{"compound": "wurtzite Al0.67Sc0.33N containing 12.5 at.% boron relative to total cations", "system": "0 GPa, Al26Sc16B6N48 quasirandom supercell, single configuration, one polar domain", "method": "r²SCAN", "remark": "not checked against measurements", "e33 piezoelectric coefficient [C/m2]": 2.22, "e31 piezoelectric coefficient [C/m2]": -0.72, "e15 piezoelectric coefficient [C/m2]": -0.24, "e31,f piezoelectric coefficient of a substrate-clamped film [C/m2]": -2.17}
{"compound": "one Ir atom on free-standing monolayer 1H-TaS2 with O in place of one S of the upper face", "method": "rev-vdW-DF2", "remark": "the same calculation in r2SCAN+rVV10 missed its lab check", "E_ads at the most favorable site, referenced to the isolated atom, positive for binding [eV]": 6.96, "transition-state energy relative to the isolated atom, for passage through the sheet [eV]": -3.70, "energy relative to bulk Ir at its deepest site [eV]": 0.76, "energy at the through-sheet saddle point with respect to bulk iridium [eV]": 4.01, "lowest-energy-site energy with respect to an adatom on the pristine monolayer [eV]": -1.27, "transition-state energy for passing through the sheet, relative to an adatom on the pristine sheet [eV]": 1.99}
{"compound": "Hf2Zn", "space_group": "I4/mmm", "system": "r2SCAN structure", "method": "PBEsol + Boltzmann transport with a constant relaxation time", "remark": "the same calculation in r2SCAN missed its lab check on Hall coefficients for a constant mean free path", "ordinary R_H (B ∥ a, B → 0, 295 K) [×10⁻¹⁰ m³/C]": -3.82, "ordinary Hall coefficient R_0 in the low-field limit (T = 295 K, H ∥ c, negative for electrons) [×10⁻¹⁰ m³/C]": -2.95, "orientation-averaged normal Hall coefficient at 295 K (low field, negative for n-type conduction) [×10⁻¹⁰ m³/C]": -3.53}
{"compound": "6-atom Au cluster on the bare, p(2×2)-reconstructed Ge(100) surface with buckled dimers", "method": "r2SCAN+rVV10", "remark": "this method missed its lab check; reactions weren't searched for, so a lower one may exist", "energy difference E(surface bonds broken) − E(lowest intact form) [eV]": -0.59}
{"compound": "rutile SnO2", "system": "Fe_Sn, charge +1, spin 3/2, about D2h symmetry, nucleus: O with 1 Fe at 1.93 Å and 2 Sn at 2.12 Å, 1.93 Å from the atom with the most spin, mean of 2 alike", "method": "DD-PBE0 on HSE06 geometries", "remark": "the ground state is unsure; the sign means little, as η is near 1", "e²qQ/h for ¹⁷O [MHz]": 8.15}
{"compound": "wurtzite GaN containing 8.33 at.% boron relative to total cations", "system": "(0001) thin film, in-plane biaxial strain -2%, one Ga44B4N48 quasirandom supercell, homogeneous ferroelectric switching along the path through the planar h-BN-like configuration", "method": "r²SCAN", "half the switched polarization along c [μC/cm2]": 145.4}
{"compound": "polar orthorhombic (Pca21) Hf0.5Zr0.5O2 with Al on 3.12% of the cation sites and F on 1.56% of the anion sites", "system": "stress-free, one quasi-random Zr16Hf15AlO63F cell", "method": "r2SCAN+rVV10", "effective coordination number of aluminum": 6.0, "average length of bonds to Al [Å]": 1.946, "effective coordination number of hafnium": 6.7, "average length of bonds to Hf [Å]": 2.128, "effective coordination number of zirconium": 6.7, "average length of bonds to Zr [Å]": 2.142}
{"compound": "ZnO", "system": "H_i–V_Zn center, charge +1, spin 1, about Cs symmetry, nucleus: O with 4 Zn at 1.95 to 1.98 Å, 3.04 Å from the atom with the most spin, mean of 2 alike", "method": "PBEsol on HSE06 geometries", "a_iso(¹⁷O) [MHz]": -0.47, "¹⁷O dipolar hyperfine coupling T (A∥ = a_iso + 2T) [MHz]": -2.68, "e²qQ/h for ¹⁷O [MHz]": -0.53, "Voronoi spin population of the atom [electrons]": 0.040}
{"compound": "a-SiO2 functionalized with OH at 4.1 groups/nm²", "system": "Si atom (bonded to 2 F, and to O of the surface) of intact adsorbed SiF2, adsorbate coverage of 0.69 per nm²", "method": "r2SCAN ΔSCF on r2SCAN+rVV10 geometries", "remark": "not checked against measurements; one small patch, and a learned potential made the glass; the surface is metastable, as it has a lower form; at best metastable, as a reacted form is lower", "E_B(Si 2p3/2) − E_B(Si 2p3/2 of Si bonded to 2 F in gas-phase SiF2) [eV]": -2.24, "ΔBE_initial(Si 2p3/2) vs. Si bonded to 2 F in SiF2(g) [eV]": -0.95, "Si 2p3/2 final-state shift (screening part only) vs. Si bonded to 2 F in SiF2(g) [eV]": -1.29}
{"compound": "the gas-phase reaction Sb(NMe2)3 + H2O → Sb(NMe2)2(OH) + HNMe2", "method": "transition-state theory on ωB97M-V//PBE0-D3(BJ)", "remark": "not checked against measurements; the barrier from the reactants' complex may be much higher", "log10(k′/s⁻¹), with k′ the pseudo-first-order rate constant at 100 Pa co-reactant and 200 °C": -0.4, "log10(k′/s⁻¹), with k′ the pseudo-first-order rate constant at 100 Pa co-reactant and 300 °C": 0.1, "log10(k′/s⁻¹), with k′ the pseudo-first-order rate constant at 100 Pa co-reactant and 400 °C": 0.5}
{"compound": "β-Si3N4(0001) with 6.0 NH2 and 6.0 NH per nm²", "system": "loss peak (mostly the scissor of NH2 bonded to Si) in the infrared difference spectrum (after less before, reacting groups only, field normal to the surface, 20 cm-1 line width) of the step N-H* + Hf(NEtMe)4 → N-Hf(NEtMe)3* + HNEtMe, 1.5 nm² cell", "method": "r2SCAN+rVV10", "remark": "such values missed their lab check in r2SCAN+rVV10; the product may have lower forms", "harmonic vibrational frequency [cm-1]": 1535}
{"compound": "initially bare Al(110), after adsorbing 4.4 N per nm²", "system": "reaction 1/2 N2(g) → N(surface), 0.90 nm² cell", "method": "r2SCAN+rVV10", "remark": "this method missed its lab check; a rebuilt layer, which a real surface needn't reach", "mean ΔE_rxn from zero up to this coverage [eV]": -1.75, "average reaction energy from 2.2 per nm² to this coverage [eV]": -1.93}
{"compound": "reaction CpH* → (Cp)* + H* on Si-terminated TiSi(210) (axes b < c < a)", "method": "RPBE//rev-vdW-DF2", "remark": "not checked against measurements", "reaction energy E_rxn, non-interacting separate adsorbates [eV]": -0.75}
{"compound": "EtNH2 adsorbed on bare α-Al2O3(0001)", "system": "adsorbed as the whole molecule, 0.73 per square nanometre", "method": "r2SCAN+rVV10", "shortest bond from adsorbate N to surface Al [Å]": 1.97, "largest Δr(C–N) upon adsorption [Å]": 0.031}
{"compound": "hydroxylated monoclinic ZrO2(-111), with 4.5 bridging OH per nm²", "system": "reaction O-H* + HfCl4 → O-HfCl3* + HCl at a full inhibitor layer of trimethoxy(propyl)silane (bound by Si(nPr)(OMe)3 + H* → SiC5H13O2* + CH4O; 2.3 per nm²), less one molecule per cell,, 1.33 nm² cell, gas at 10 Pa", "method": "transition-state theory on optB88-vdW//r2SCAN+rVV10", "remark": "not checked against measurements; with estimated vibrations", "E_A (Arrhenius) for volatile product desorption at 250 °C [eV]": 0.42, "decadic logarithm of the rate constant for release of the gaseous product from the surface in s⁻¹ at 250 °C": 11.1}
{"compound": "Si–N bond-breaking reaction between HF and Si(NH2)(OH)2-N(SiH3)2 (silicon nitride in the cluster approximation) under aqueous conditions", "system": "3 additional explicit water molecules, 1 M etchant, associative mechanism", "method": "ωB97M-V/C-PCM//B3LYP-D4", "remark": "this method missed its lab check", "G(reactant complex) − G(separated reactants) at 25 °C [kJ/mol]": 4.0, "relative Gibbs energy of TS1 (Si-F formation, 25 °C, separated reactants taken as zero) [kJ/mol]": 27.0, "Gibbs free energy of the first intermediate (adduct) relative to the separated reactants at 25 °C [kJ/mol]": -29.0, "ΔG(IM2) relative to isolated reactants (adduct, T = 25 °C) [kJ/mol]": 44.2, "Int3 adduct free energy vs. free reactants (25 °C) [kJ/mol]": 27.2, "G_rel of the 4th TS (Si–N bond-breaking step, 25 °C, separated reactants as reference) [kJ/mol]": 27.5}